{"compound": "HfNi3Ge2", "space_group": "P63/mmc", "method": "r2SCAN", "lattice parameter along the a axis [Å]": 4.043, "lattice parameter c [Å]": 11.29}
{"compound": "ordered Ta₀.₂₅Nb₀.₇₅Se₂", "space_group": "P3̄m1, trigonal", "method": "PET-MAD-S 1.6 (machine-learned potential)", "remark": "doubtful: it includes the strain energy of another functional's geometry", "energy of mixing ΔE_mix (reference states: TaSe₂ and NbSe₂, both in space group P3̄m1) [meV per atom]": 1.925}
{"compound": "UO₂F₂", "system": "hydrogen replacing fluorine in a sheet, 1 in 14", "method": "PBEsol+U", "IP [eV]": 8.8}
{"compound": "ScRh6P4", "space_group": "P-6", "system": "Pt substituting for Rh (11-fold site), 1 in 18", "method": "r2SCAN+SOC", "remark": "doubtful: it includes the strain energy of another functional's geometry", "ΔE_sub [eV]": 0.6}
{"compound": "MnLiAgAsTe₄", "space_group": "I4̄, tetragonal", "method": "PET-OMat-S (machine-learned potential)", "bulk elastic modulus [GPa]": 30}
{"compound": "MnGeCl₄", "space_group": "C2/m, monoclinic", "system": "neutral hydrogen interstitial, 36-atom cell, from the pure elements", "method": "HSE06", "remark": "doubtful: it includes the strain energy of another functional's geometry", "E_form [eV]": 2.6}
{"compound": "PdBaSbO₆", "space_group": "P312, trigonal", "method": "MACE-MPA-0 (machine-learned potential)", "remark": "without LO-TO splitting", "highest optical phonon frequency at Γ [1/cm]": 596}
{"compound": "SiP2O7", "space_group": "P21/c", "system": "Bi substituting for Si, 1 in 4", "method": "r2SCAN", "lattice parameter along the a axis [Å]": 4.421, "cell length b [Å]": 7.342, "lattice parameter c [Å]": 6.443, "⟨d⟩ from the doped site to its 6 NNs [Å]": 2.148, "relative variation of the volume per atom [%]": 7.895}
{"compound": "AuSr₆N", "space_group": "C2/m, monoclinic", "system": "neutral nitrogen vacancy, 32-atom cell", "method": "PBEsol", "N(E) within ~0.4 eV of EF [states/eV per atom]": 0.816}
{"compound": "HfGe₂SiO₈", "space_group": "C2/m, monoclinic", "system": "neutral germanium vacancy, 24-atom cell", "method": "HSE06", "average outward displacement of the defect's nearest neighbors [Å]": 0.107, "max. displacement of host atoms [Å]": 0.508}
{"compound": "PdTa", "space_group": "P4/nmm, tetragonal", "system": "(110) slab, 7.0 Å film", "method": "PBEsol", "N(E) within ~0.2 eV of EF [states/eV per atom]": 0.826}
{"compound": "Ni6ZnSn", "space_group": "P-6m2", "method": "LDA", "N(E) within ~0.4 eV of EF [states/eV per atom]": 1.189, "DOS spin polarization near EF [%]": -15.34, "largest local spin magnetic moment μ_spin [Bohr magnetons]": 0.161}
{"compound": "TiNb3Co7Cu", "space_group": "R3m", "system": "Li substituting for Cu, 1 in 4", "method": "HSE06", "N(E) within ~0.4 eV of EF [states/eV per atom]": 0.666}
{"compound": "YScSe2", "space_group": "P4/mmm", "system": "neutral Se-on-Sc antisite, 32-atom cell", "method": "r2SCAN", "average outward displacement of the defect's nearest neighbors [Å]": 0.228, "max. displacement of host atoms [Å]": 1.007}
{"compound": "Al₃Ni₃Co", "space_group": "Imm2, orthorhombic", "system": "(100) slab, 6.6 Å film", "method": "rMS-RPBEl", "remark": "doubtful", "N(E) within ~0.2 eV of EF [states/eV per atom]": 0.722}
{"compound": "GaFeMn₆N₂", "space_group": "Fm3̄m, cubic", "system": "neutral gallium vacancy, 40-atom cell", "method": "PBEsol+DMFT", "max. long-lived d moment (PM state) [Bohr magnetons]": 3.274, "largest instantaneous d-shell magnetic moment [Bohr magnetons]": 3.502}
{"compound": "HfTaPd6", "space_group": "P63/mmc", "system": "neutral Pd-on-Hf antisite, 32-atom cell", "method": "HSE06", "N(E) within ~0.4 eV of EF [states/eV per atom]": 0.257}
{"compound": "Ag₂K₂GeS₄", "space_group": "Fddd, orthorhombic", "system": "(001) slab, 5.2 Å film", "method": "HSE12s", "calculated Eg^dir [eV]": 3.625}
{"compound": "AlCuV", "space_group": "P4/nmm, tetragonal", "system": "tantalum replacing vanadium, 1 in 8", "method": "PBEsol", "N(E) within ~0.4 eV of EF [states/eV per atom]": 0.582}
{"compound": "ordered Cr₃Sn₀.₂₅Si₀.₇₅", "space_group": "Fm3̄, cubic", "method": "r2SCAN", "remark": "doubtful", "mean distance to the closest neighbouring atom [Å]": 2.280}
{"compound": "HfZr2MoC4", "space_group": "P-1", "system": "F substituting for C (next to 2 Hf, 1 Mo and 3 Zr), 1 in 16", "method": "HSE12s", "remark": "doubtful: the cell isn't fully relaxed", "N(E) within ~0.4 eV of EF [states/eV per atom]": 0.193}
{"compound": "CuMgNaF₆", "space_group": "P312, trigonal", "system": "(112̄0) slab, 10.3 Å film", "method": "HISS", "remark": "doubtful: the run may have ended in a false, metastable or unconverged electronic or spin state", "calculated electronic band gap [eV]": 3.6}
{"compound": "BiZn₃Y₃Cs₃Se₈", "space_group": "Cmcm, orthorhombic", "system": "far pair", "method": "r2SCAN+D3(BJ)-ATM", "calculated energy separation between the highest filled and lowest empty states [eV]": 0.000}
{"compound": "RhAsS", "space_group": "Pmn21", "system": "(010) surface, 9.4 Å film", "method": "PBEsol", "remark": "doubtful", "WF [eV]": 4.7}
{"compound": "SnMn", "space_group": "P6/mmm, hexagonal", "method": "optB86b-vdW", "N(E) within ~0.2 eV of EF [states/eV per atom]": 0.547, "DOS spin polarization near EF [%]": -47.22, "largest local spin magnetic moment μ_spin [Bohr magnetons]": 2.346}
{"compound": "Cu₃K₃P₂", "space_group": "R3̄m, rhombohedral", "system": "neutral copper on the phosphorus site, 32-atom cell", "method": "HSE06", "calculated width of the largest electronic gap close to EF [eV]": 0.999, "calculated energy separation between the highest filled and lowest empty states [eV]": 0.999}
{"compound": "Al₃Ga₄CuLa₂", "space_group": "C222, orthorhombic", "system": "indium replacing aluminum (5-fold site), 1 in 9", "method": "HISS", "N(E) within ~0.4 eV of EF [states/eV per atom]": 0.220}
{"compound": "MnSr₂Si₂O₇", "space_group": "P4̄2₁m, tetragonal", "system": "neutral silicon on the manganese site, 48-atom cell, from the pure elements", "method": "r2SCAN+rVV10", "remark": "doubtful: it includes the strain energy of another functional's geometry", "E_form [eV]": 2.7}
{"compound": "Al₃RhRu₂", "space_group": "P3̄m1, trigonal", "system": "(101̄0) slab, 7.3 Å film", "method": "WC", "WF [eV]": 4.4}
{"compound": "Al₂SSe₂", "space_group": "Imm2, orthorhombic", "system": "(010) slab, 11.3 Å film", "method": "PET-OMAD-S+D3(BJ) (machine-learned potential)", "surface energy per unit area [J/m^2]": 0.9}
{"compound": "GaCu₂Mn", "space_group": "Fm3̄m, cubic", "system": "chromium replacing manganese, 1 in 8", "method": "r2SCAN", "N(E) within ~0.4 eV of EF [states/eV per atom]": 0.326, "DOS spin polarization near EF [%]": -7.94, "total magnetization of the cell [Bohr magnetons]": 30.65, "largest local spin magnetic moment μ_spin [Bohr magnetons]": 3.929}
{"compound": "SrTe₃", "space_group": "P4̄2₁m, tetragonal", "method": "PET-OMat-S (machine-learned potential)", "remark": "without LO-TO splitting", "highest optical phonon frequency at Γ [1/cm]": 157}